Calculated properties

Within PBEsol, trigonal In3GaAl2N6 (P3m1) (uniaxial [0001] strain of -3%) is found to have an electron effective mass of 0.11 m_e. orthorhombic Mg3PAs (Pmm2) was studied in LDA, where its electron effective mass equals 0.15 m_e. Within PBE, cubic KBaTiBiO6 (F-43m) (at 12 GPa) is found to have an electron effective mass of 0.35 m_e. trigonal Mg4GeSiO8 (P3m1) was studied in MS2, where its electron effective mass equals 0.40 m_e. orthorhombic NaLaTi2S6 (Amm2) was studied in rSCAN, where its electron effective mass equals 0.74 m_e. hexagonal ordered Si0.5Sn0.5 (P63mc) was studied in LDA, where its electron effective mass equals 0.12 m_e. Within LDA+SOC, Al4P3As (P-4m2) (+0.75% biaxial strain in the (001) plane) (remark: doubtful) is found to have an electron effective mass of 0.31 m_e. Within PBE, monoclinic Pb2LaNbO6 (C2/m) (biaxial ε∥ = +1%, (010) plane) is found to have an electron effective mass of 0.38 m_e. Within PBEsol, orthorhombic TiSiO4 (Cmmm) is found to have an electron effective mass of 0.82 m_e. Within LAK, monoclinic Ge7Se6Te (C2/m) is found to have an electron effective mass of 0.27 m_e. Within SCAN, cubic CaSO4 (F-43m) (remark: doubtful: the differences between the cells may be largely numerical noise or rounding) is found to have an electron effective mass of 0.71 m_e. monoclinic SiO2 (Cc) was studied in PBE, where its electron effective mass equals 0.56 m_e. In the lab, SiO2 (amorphous) shows an electron mass of 0.5 m_e (film, tunnelling effective mass, thermally grown thin oxide, Fowler-Nordheim tunnelling).